Crystal	Symmetry	Theory	Spectral width of the hyperbolic regime [eV]	Average interband ε₂ between 800 and 2500 nm
orthorhombic Y2Ni2Ag3	Cmmm, #65	DFT-r2SCAN	0.00	36
trigonal Sc3Pd2Cu	P-3m1, #164	DFT-r2SCAN	0.00	13
tetragonal La2Pd4Ge3Bi	P-4m2, #115	DFT-r2SCAN	0.00	32
tetragonal Zr3Mn2Cu	P4/mmm, #123	DFT-r2SCAN	0.00	36
triclinic BaPt6Si4	P1, #1	DFT-r2SCAN	0.00	40
monoclinic Pt3AuB	C2/m, #12	DFT-r2SCAN	0.00	38
ZrPd4Zn5	P4/mmm	DFT-r2SCAN	0.00	43
Nb6PtGa	I4/mmm	DFT-r2SCAN	0.00	59
Li2Mg2RuPdSn2	P-4m2	DFT-r2SCAN	0.00	29
Zr6AuIn	P4/mmm	DFT-r2SCAN	0.00	51
YAl2Sn2	Cmcm	DFT-r2SCAN	0.00	82
monoclinic Mg8PdAg2	C2/m, #12	DFT-r2SCAN	0.00	37
hexagonal Zr6RhP2	P-62m, #189	DFT-r2SCAN	0.00	40
orthorhombic La5PtGa2	Pbam, #55	DFT-r2SCAN	0.00	43
CrFe2Ni9	P4/mmm	DFT-r2SCAN	0.00	51
orthorhombic ScPd2Al4	Pnma, #62	DFT-r2SCAN	0.00	37
orthorhombic In5Ge	Cmmm, #65	DFT-r2SCAN	0.00	79
Mg2CuIn2	Ibam	DFT-r2SCAN	0.00	77
Mg3Zr2Ti2	Cmmm	DFT-r2SCAN	0.00	49
monoclinic Ca2PtGa3	Cm, #8	DFT-r2SCAN	0.00	36
Sc2Mg	I4/mmm	DFT-r2SCAN	0.00	32
LaAu3Sn	Cmcm	DFT-r2SCAN	0.00	42
orthorhombic Mg2Ga5Al	Pbam, #55	DFT-r2SCAN	0.00	85
Sr4Pd3Ag	Pmm2	DFT-r2SCAN	0.00	19